First-principles data

Within r2SCAN+rVV10, AgS2Sc (R3m) is found to have an orientation-averaged dn/dp of 14.79 10⁻³ per GPa, a maximum M2 (longitudinal acoustic mode) of 19.77 10⁻¹⁵ s³/kg and a max. Brillouin FOM (n⁷p²/ρv) of 1842 10⁻⁹ m² s/kg.

Within r2SCAN+D4, AgCN (R3m) is found to have a formation energy per atom of 0.48 eV per atom. In the lab, it shows a formation enthalpy of 146 kJ/mol (298 K).